DFT results

1. C25H32F6NO2PRu (space group P1): r2SCAN+rVV10 shifted to the HSE06 gap optical absorption edge at 1 μm⁻¹ (direct transitions only) 4.33 eV, theoretical absorption edge offset above Eg 0.11 eV, optical absorption edge at 10 μm⁻¹ (direct transitions only) 4.42 eV, absorption coefficient at 589 nm from direct transitions 0.00 per μm, ideal PCE at 0.5 μm absorber thickness (direct transitions only) 0.0 %
2. CuTbB5O10 (space group Ibam): r2SCAN shifted to the HSE06 gap (remark: 4f levels left out) optical absorption edge at 1 μm⁻¹ (direct transitions only) 5.62 eV, theoretical absorption edge offset above Eg 1.24 eV, optical absorption edge at 10 μm⁻¹ (direct transitions only) 5.96 eV, absorption coefficient at 589 nm from direct transitions 0.00 per μm, ideal PCE at 0.5 μm absorber thickness (direct transitions only) 0.0 %
3. MgMoO4 (space group Cmcm): r2SCAN shifted to the HSE06 gap optical absorption edge at 1 μm⁻¹ (direct transitions only) 5.50 eV, theoretical absorption edge offset above Eg 0.07 eV, optical absorption edge at 10 μm⁻¹ (direct transitions only) 5.73 eV, absorption coefficient at 589 nm from direct transitions 0.00 per μm, ideal PCE at 0.5 μm absorber thickness (direct transitions only) 0.0 %
4. Li2VAsO7C (space group P21/m): r2SCAN shifted to the HSE06 gap optical absorption edge at 1 μm⁻¹ (direct transitions only) 3.60 eV, theoretical absorption edge offset above Eg 0.42 eV, optical absorption edge at 10 μm⁻¹ (direct transitions only) 5.52 eV, absorption coefficient at 589 nm from direct transitions 0.00 per μm, ideal PCE at 0.5 μm absorber thickness (direct transitions only) 0.7 %
5. MnMgP2O7 (space group P-1): r2SCAN+U shifted to the HSE06 gap optical absorption edge at 1 μm⁻¹ (direct transitions only) 6.00 eV, theoretical absorption edge offset above Eg 0.75 eV, optical absorption edge at 10 μm⁻¹ (direct transitions only) 7.85 eV, absorption coefficient at 589 nm from direct transitions 0.00 per μm, ideal PCE at 0.5 μm absorber thickness (direct transitions only) 0.0 %
6. FeSr3LiO6 (space group R-3c): r2SCAN+U shifted to the HSE06 gap optical absorption edge at 1 μm⁻¹ (direct transitions only) 2.89 eV, theoretical absorption edge offset above Eg 0.16 eV, optical absorption edge at 10 μm⁻¹ (direct transitions only) 3.03 eV, absorption coefficient at 589 nm from direct transitions 0.00 per μm, ideal PCE at 0.5 μm absorber thickness (direct transitions only) 5.8 %
7. C14H18O6 (space group P-1): r2SCAN+rVV10 shifted to the HSE06 gap optical absorption edge at 1 μm⁻¹ (direct transitions only) 4.29 eV, theoretical absorption edge offset above Eg 0.04 eV, optical absorption edge at 10 μm⁻¹ (direct transitions only) 4.55 eV, absorption coefficient at 589 nm from direct transitions 0.00 per μm, ideal PCE at 0.5 μm absorber thickness (direct transitions only) 0.0 %
8. C21H17NO (space group P21): r2SCAN+rVV10 shifted to the HSE06 gap optical absorption edge at 1 μm⁻¹ (direct transitions only) 3.85 eV, theoretical absorption edge offset above Eg 0.17 eV, optical absorption edge at 10 μm⁻¹ (direct transitions only) 3.87 eV, absorption coefficient at 589 nm from direct transitions 0.00 per μm, ideal PCE at 0.5 μm absorber thickness (direct transitions only) 0.2 %
9. SnCrF4 (space group C2/c): r2SCAN+U shifted to the HSE06 gap optical absorption edge at 1 μm⁻¹ (direct transitions only) 3.33 eV, theoretical absorption edge offset above Eg 0.35 eV, optical absorption edge at 10 μm⁻¹ (direct transitions only) 5.38 eV, absorption coefficient at 589 nm from direct transitions 0.00 per μm, ideal PCE at 0.5 μm absorber thickness (direct transitions only) 1.8 %
10. C17H21N (space group P-1): r2SCAN+rVV10 shifted to the HSE06 gap optical absorption edge at 1 μm⁻¹ (direct transitions only) 4.87 eV, theoretical absorption edge offset above Eg 0.03 eV, optical absorption edge at 10 μm⁻¹ (direct transitions only) 5.59 eV, absorption coefficient at 589 nm from direct transitions 0.00 per μm, ideal PCE at 0.5 μm absorber thickness (direct transitions only) 0.0 %
11. C16H14MnN3O4 (space group P-1): r2SCAN+rVV10 shifted to the HSE06 gap optical absorption edge at 1 μm⁻¹ (direct transitions only) 3.41 eV, theoretical absorption edge offset above Eg 0.02 eV, optical absorption edge at 10 μm⁻¹ (direct transitions only) 3.57 eV, absorption coefficient at 589 nm from direct transitions 0.00 per μm, ideal PCE at 0.5 μm absorber thickness (direct transitions only) 1.4 %
12. FeNiNa2F7 (space group Imma): r2SCAN+U shifted to the HSE06 gap optical absorption edge at 1 μm⁻¹ (direct transitions only) 4.43 eV, theoretical absorption edge offset above Eg 0.71 eV, optical absorption edge at 10 μm⁻¹ (direct transitions only) 5.29 eV, absorption coefficient at 589 nm from direct transitions 0.00 per μm, ideal PCE at 0.5 μm absorber thickness (direct transitions only) 0.1 %
13. CrNa4O4 (space group P-1): r2SCAN+U shifted to the HSE06 gap optical absorption edge at 1 μm⁻¹ (direct transitions only) 3.49 eV, theoretical absorption edge offset above Eg 0.32 eV, optical absorption edge at 10 μm⁻¹ (direct transitions only) 3.90 eV, absorption coefficient at 589 nm from direct transitions 0.00 per μm, ideal PCE at 0.5 μm absorber thickness (direct transitions only) 1.2 %
14. Pb2HF5 (space group Cmcm): r2SCAN+rVV10 shifted to the HSE06 gap optical absorption edge at 1 μm⁻¹ (direct transitions only) 5.93 eV, theoretical absorption edge offset above Eg 0.71 eV, optical absorption edge at 10 μm⁻¹ (direct transitions only) 6.19 eV, absorption coefficient at 589 nm from direct transitions 0.00 per μm, ideal PCE at 0.5 μm absorber thickness (direct transitions only) 0.0 %
15. CaNaCs2Cl5 (space group Cmc21): r2SCAN+rVV10 shifted to the HSE06 gap optical absorption edge at 1 μm⁻¹ (direct transitions only) 6.34 eV, theoretical absorption edge offset above Eg 0.09 eV, optical absorption edge at 10 μm⁻¹ (direct transitions only) 7.17 eV, absorption coefficient at 589 nm from direct transitions 0.00 per μm, ideal PCE at 0.5 μm absorber thickness (direct transitions only) 0.0 %
16. KCsIBr (space group R3m): r2SCAN shifted to the HSE06 gap with spin–orbit coupling optical absorption edge at 1 μm⁻¹ (direct transitions only) 4.75 eV, theoretical absorption edge offset above Eg 0.15 eV, optical absorption edge at 10 μm⁻¹ (direct transitions only) 5.60 eV, absorption coefficient at 589 nm from direct transitions 0.00 per μm, ideal PCE at 0.5 μm absorber thickness (direct transitions only) 0.0 %
17. PuCa2Cs3O6 (space group C2/m): r2SCAN shifted to the HSE06 gap optical absorption edge at 1 μm⁻¹ (direct transitions only) 3.82 eV, theoretical absorption edge offset above Eg 1.00 eV, optical absorption edge at 10 μm⁻¹ (direct transitions only) 4.71 eV, absorption coefficient at 589 nm from direct transitions 0.00 per μm, ideal PCE at 0.5 μm absorber thickness (direct transitions only) 1.5 %
18. ramanite-(Rb) (RbB5O6(OH)4·2H2O): r2SCAN+rVV10 shifted to the HSE06 gap optical absorption edge at 1 μm⁻¹ (direct transitions only) 8.18 eV, theoretical absorption edge offset above Eg 0.68 eV, optical absorption edge at 10 μm⁻¹ (direct transitions only) 9.51 eV, absorption coefficient at 589 nm from direct transitions 0.00 per μm, ideal PCE at 0.5 μm absorber thickness (direct transitions only) 0.0 %
19. K2SiSeS2 (space group C2/m): r2SCAN+rVV10 shifted to the HSE06 gap optical absorption edge at 1 μm⁻¹ (direct transitions only) 4.10 eV, theoretical absorption edge offset above Eg 0.75 eV, optical absorption edge at 10 μm⁻¹ (direct transitions only) 4.63 eV, absorption coefficient at 589 nm from direct transitions 0.00 per μm, ideal PCE at 0.5 μm absorber thickness (direct transitions only) 0.1 %
20. Nb2Mg2CuO8 (space group C2/c): r2SCAN shifted to the HSE06 gap optical absorption edge at 1 μm⁻¹ (direct transitions only) 3.38 eV, theoretical absorption edge offset above Eg 0.04 eV, optical absorption edge at 10 μm⁻¹ (direct transitions only) 5.19 eV, absorption coefficient at 589 nm from direct transitions 0.00 per μm, ideal PCE at 0.5 μm absorber thickness (direct transitions only) 1.5 %
21. C16H18BrNO2 (space group P21): r2SCAN+rVV10 shifted to the HSE06 gap optical absorption edge at 1 μm⁻¹ (direct transitions only) 5.14 eV, theoretical absorption edge offset above Eg 0.01 eV, optical absorption edge at 10 μm⁻¹ (direct transitions only) 5.29 eV, absorption coefficient at 589 nm from direct transitions 0.00 per μm, ideal PCE at 0.5 μm absorber thickness (direct transitions only) 0.0 %
22. K4H2S (space group I41/amd): r2SCAN+rVV10 shifted to the HSE06 gap optical absorption edge at 1 μm⁻¹ (direct transitions only) 4.36 eV, theoretical absorption edge offset above Eg 0.00 eV, optical absorption edge at 10 μm⁻¹ (direct transitions only) 4.40 eV, absorption coefficient at 589 nm from direct transitions 0.00 per μm, ideal PCE at 0.5 μm absorber thickness (direct transitions only) 0.0 %
23. GeSi2S6 (space group C2/c): r2SCAN shifted to the HSE06 gap optical absorption edge at 1 μm⁻¹ (direct transitions only) 3.24 eV, theoretical absorption edge offset above Eg 0.47 eV, optical absorption edge at 10 μm⁻¹ (direct transitions only) 3.57 eV, absorption coefficient at 589 nm from direct transitions 0.00 per μm, ideal PCE at 0.5 μm absorber thickness (direct transitions only) 2.3 %
24. GdLiNa2I6 (space group C2): r2SCAN+rVV10 shifted to the HSE06 gap optical absorption edge at 1 μm⁻¹ (direct transitions only) 4.15 eV, theoretical absorption edge offset above Eg 0.17 eV, optical absorption edge at 10 μm⁻¹ (direct transitions only) 5.04 eV, absorption coefficient at 589 nm from direct transitions 0.00 per μm, ideal PCE at 0.5 μm absorber thickness (direct transitions only) 0.0 %